{"compound": "unsupported 5-cation-layer (111) slab cleaved from ferroelectric o-HfO₂ (Pca21)", "system": "c as the polar axis, 1 O removed from each side per 45 Å² cell, 2 Cl added for every O removed", "method": "r2SCAN+rVV10", "remark": "not checked against measurements", "mean bond length in cation layer 1 (counted from the polarization's positive face) [Å]": 2.145, "mean bond length in cation layer 2 (counted from the polarization's positive face) [Å]": 2.117, "mean bond length in cation layer 3 (counted from the polarization's positive face) [Å]": 2.120, "mean bond length in cation layer 4 (counted from the polarization's positive face) [Å]": 2.115, "mean bond length in cation layer 5 (counted from the polarization's positive face) [Å]": 2.152}
{"compound": "gas-phase reaction V(OEt)4 + H2O → V(OH)(OEt)3 + EtOH", "method": "r2SCAN-D4//PBE0-D3(BJ)", "remark": "not checked against measurements", "reaction enthalpy at 298 K [kJ/mol]": 15.1}
{"compound": "amorphous InGaZnO4", "system": "In atom (neighbours O at 2.10, 2.12, 2.15, 2.23 and 2.36 Å; nearest metal Ga at 3.05 Å; 2.17 Å from the defect) with the most spin in its sphere at an O vacancy (charge +1; the missing O was bonded to 3 In and 1 Ga; nearest metals In at 2.1 Å, In at 2.2 Å, In at 2.3 Å, Ga at 2.3 Å and Ga at 3.3 Å)", "method": "HSE06 on r2SCAN geometries", "remark": "a learned potential made the glass; it may ionize in a larger cell; this form is never the stable one in HSE06", "net s spin on the atom (in its PAW sphere) [electrons]": 0.069, "net p spin on the atom (in its PAW sphere) [electrons]": 0.040, "net d spin on the atom (in its PAW sphere) [electrons]": 0.008}
{"compound": "bare, unpassivated (110) RuAl", "system": "surface Ru atom (bonded to 6 Al and 4 Ru, and to N of the adsorbate; 0.2 Å above the adsorbate-free surface's top heavy atom) beside intact adsorbed tBuNH2, at a coverage of 1.00/nm²", "method": "r2SCAN ΔSCF on r2SCAN+rVV10 geometries", "remark": "its lab check passed, but had no case like this; its calibration, in a metal, may not carry over", "core-level Ru 3d5/2 binding energy (from the Fermi level, calibrated to one measured line) [eV]": 278.86}
{"compound": "the reaction CH3NH* → CH3* + NH* on Si-terminated MnP-type RhSi(011) (axes b < a < c)", "method": "harmonic transition-state theory on rev-vdW-DF2", "remark": "this method missed its lab check on barriers", "log10 of the forward rate constant in s⁻¹ (200 °C)": -15.9, "log10 of the forward rate constant in s⁻¹ (300 °C)": -11.0, "log10 of the forward rate constant in s⁻¹ (400 °C)": -7.5, "log10 of the backward rate constant in s⁻¹ (300 °C, per site at unit coverages)": -7.1}
{"compound": "reaction Mo(N(CH3)2)4* → Mo(CH3NCH2)(N(CH3)2)3* + H* on Si-terminated tetragonal MoSi2(112)", "method": "harmonic transition-state theory on optB88-vdW//rev-vdW-DF2", "remark": "the same calculation in rev-vdW-DF2 missed its lab check on barriers", "log10 of the forward rate constant in s⁻¹ (200 °C)": 0.8, "log10 of the forward rate constant in s⁻¹ (300 °C)": 2.9, "log10 of the forward rate constant in s⁻¹ (400 °C)": 4.4, "log10 of the backward rate constant in s⁻¹ (300 °C, per site at unit coverages)": -9.5, "log10 of the reaction probability per collision from the gas (300 °C)": -1.4}
{"compound": "AlMe3 adsorbed on fluorinated MgO(111), with 13.1 bridging F per nm²", "system": "molecularly adsorbed at 1.09 per nm²", "method": "r2SCAN+rVV10", "shortest bond from adsorbate Al to surface F [Å]": 2.47}
{"compound": "bare amorphous Al2O3", "system": "reaction AlCl3(CO)* + CO(g) → AlCl3(CO)2* at a top Al atom (originally bonded to 3 O), 1.11 nm² cell", "method": "HSE06-D3(BJ)//r2SCAN+rVV10", "remark": "not checked against measurements; a state may be metastable; one patch of a glass that a learned potential made", "reaction energy of the ligand's uptake [eV]": -0.02}